Simulation summary

With r2SCAN, we obtain for BeZn₂GeP₂Se₂ in P-4m2 a net moment of 0.0 μB per atom.